Computed values

## a Si dangling bond (backed by three O) with Sb in place of the Si near the interface of SiO2 on Si(110), 4.3 Å into the amorphous SiO2 from interface 2
HSE06 results
remark: one site in one model; not checked against measurements
passivation reaction energy (negative if exothermic) exchanging atoms with rhombohedral Sb and Si (Fermi level at mid-gap of Si): 1.93 eV

## Si dangling bond (backed by one Ge, one O and one Si) with Sb in place of the Si near the interface of SiO2 on Si0.5Ge0.5(001) strained to Si, d$_{int}$ = 0.7 Å (in Si$_{0.5}$Ge$_{0.5}$, from interface #2)
HSE06 results
remark: one site in one model; not checked against measurements
passivation reaction energy (negative if exothermic) exchanging atoms with rhombohedral Sb and Si (Fermi level at mid-gap of Si0.5Ge0.5): 0.31 eV